Computed values

Formula  Space group  Case  Theory  Remark  Result
Cr6PdPtN2  Fm-3m  +2.25% shear strain between [001] and [110]  PBEsol  doubtful: two programs disagree under PBEsol  electronic DOS in a window of about ±0.2 eV centered on the Fermi energy 1.036 states/eV per atom; largest atomic spin magnetic moment 1.274 μB; strain-induced change in total energy -15.78 meV per atom
Ta₄Ge₃Sn  Pm  -  r2SCAN-L  -  electronic DOS in a window of about ±0.2 eV centered on the Fermi energy 0.553 states/eV per atom